compound; symmetry; theory; result
Li2 Pb1 S4 Si1; I-42m, #121; DFT-r2SCAN; "depth of absorption at 30.4 nm by TDDFT 62.0 nm; depth of absorption at 58.4 nm by TDDFT 16.1 nm; reflectance at 30.4 nm by TDDFT 0.15 %; reflectance at 58.4 nm by TDDFT 7.4 %; depth of absorption at 30.4 nm over that at 58.4 nm 3.8"
IrPt2B3; C2/m; DFT (LDA); "depth of absorption at 30.4 nm by TDDFT 13.5 nm; depth of absorption at 58.4 nm by TDDFT 5.4 nm; reflectance at 30.4 nm by TDDFT 2.15 %; reflectance at 58.4 nm by TDDFT 27.8 %"
B1 Rb1 S4; C2/c, #15; DFT (LDA); "depth of absorption at 30.4 nm by TDDFT 103.0 nm; depth of absorption at 58.4 nm by TDDFT 12.5 nm; reflectance at 30.4 nm by TDDFT 0.35 %; reflectance at 58.4 nm by TDDFT 8.3 %; depth of absorption at 30.4 nm over that at 58.4 nm 8.3"
KHS; R3m; DFT (LDA); "depth of absorption at 30.4 nm by TDDFT 71.9 nm; depth of absorption at 58.4 nm by TDDFT 15.2 nm; reflectance at 30.4 nm by TDDFT 0.41 %; reflectance at 58.4 nm by TDDFT 3.0 %; depth of absorption at 30.4 nm over that at 58.4 nm 4.7"
B2 Mo1 V1; Amm2, #38; DFT (LDA); "depth of absorption at 30.4 nm by TDDFT 11.2 nm; depth of absorption at 58.4 nm by TDDFT 6.4 nm; reflectance at 30.4 nm by TDDFT 1.25 %; reflectance at 58.4 nm by TDDFT 35.7 %"
Os3 Rh2 V1; P-62m, #189; DFT (LDA); "depth of absorption at 30.4 nm by TDDFT 16.0 nm; depth of absorption at 58.4 nm by TDDFT 4.0 nm; reflectance at 30.4 nm by TDDFT 1.19 %; reflectance at 58.4 nm by TDDFT 33.3 %"
NbRuPt4Si; P4/mmm; DFT (LDA); "depth of absorption at 30.4 nm by TDDFT 9.9 nm; depth of absorption at 58.4 nm by TDDFT 5.5 nm; reflectance at 30.4 nm by TDDFT 2.68 %; reflectance at 58.4 nm by TDDFT 22.1 %"
K2LiAlCl6; Fm-3m; DFT (LDA); "depth of absorption at 30.4 nm by TDDFT 103.2 nm; depth of absorption at 58.4 nm by TDDFT 10.7 nm; reflectance at 30.4 nm by TDDFT 0.55 %; reflectance at 58.4 nm by TDDFT 7.0 %; depth of absorption at 30.4 nm over that at 58.4 nm 9.6"
Cl6 Cs2 K1 La1; Fm-3m, #225; DFT (LDA); "depth of absorption at 30.4 nm by TDDFT 130.5 nm; depth of absorption at 58.4 nm by TDDFT 12.0 nm; reflectance at 30.4 nm by TDDFT 0.38 %; reflectance at 58.4 nm by TDDFT 4.6 %; depth of absorption at 30.4 nm over that at 58.4 nm 10.9"
B2 C1 U1; R-3m, #166; DFT (LDA); "depth of absorption at 30.4 nm by TDDFT 21.0 nm; depth of absorption at 58.4 nm by TDDFT 9.3 nm; reflectance at 30.4 nm by TDDFT 2.27 %; reflectance at 58.4 nm by TDDFT 10.7 %"
H3 Tc4; Fd-3m, #227; DFT-r2SCAN; "depth of absorption at 30.4 nm by TDDFT 20.2 nm; depth of absorption at 58.4 nm by TDDFT 5.0 nm; reflectance at 30.4 nm by TDDFT 0.39 %; reflectance at 58.4 nm by TDDFT 33.0 %"
B1 C1 Mo2; Cmcm, #63; DFT (LDA); "depth of absorption at 30.4 nm by TDDFT 8.6 nm; depth of absorption at 58.4 nm by TDDFT 5.5 nm; reflectance at 30.4 nm by TDDFT 2.37 %; reflectance at 58.4 nm by TDDFT 33.7 %"
Li1 P3 Si2; Imm2, #44; DFT (LDA); "depth of absorption at 30.4 nm by TDDFT 242.1 nm; depth of absorption at 58.4 nm by TDDFT 43.9 nm; reflectance at 30.4 nm by TDDFT 0.16 %; reflectance at 58.4 nm by TDDFT 6.6 %; depth of absorption at 30.4 nm over that at 58.4 nm 5.5"
Cd1 Pt3; Cmmm, #65; DFT-r2SCAN; "depth of absorption at 30.4 nm by TDDFT 9.2 nm; depth of absorption at 58.4 nm by TDDFT 4.9 nm; reflectance at 30.4 nm by TDDFT 2.6 %; reflectance at 58.4 nm by TDDFT 19.0 %"
Al6 Cu5 Ni1; P-3m1, #164; DFT-r2SCAN; "depth of absorption at 30.4 nm by TDDFT 29.3 nm; depth of absorption at 58.4 nm by TDDFT 18.5 nm; reflectance at 30.4 nm by TDDFT 0.37 %; reflectance at 58.4 nm by TDDFT 7.7 %"
Ba4 S5 Tl1; I4/m, #87; DFT (LDA); "depth of absorption at 30.4 nm by TDDFT 62.2 nm; depth of absorption at 58.4 nm by TDDFT 8.4 nm; reflectance at 30.4 nm by TDDFT 0.39 %; reflectance at 58.4 nm by TDDFT 9.0 %; depth of absorption at 30.4 nm over that at 58.4 nm 7.4"